Calculated properties

[transition-state theory on ωB97M-V//r2SCAN+rVV10] amorphous SiO2 with 4.1 OH per nm², methoxo(methyl)bis(methylcyclopentadienyl)hafnium adsorbed on a full inhibitor layer of (dimethylamino)trimethylsilane (bound by SiMe3(NMe2) + H* → SiC3H9* + C2H7N; 2.8 per nm²), less one molecule per cell,, 1.45 nm² cell, gas at 10 Pa (remark: not checked against measurements; one patch of a glass that a learned potential made; the slab has a lower form; with estimated vibrations): log10(θ) at adsorption-desorption equilibrium for the intact molecule, 250 °C, reactions ignored = -4.9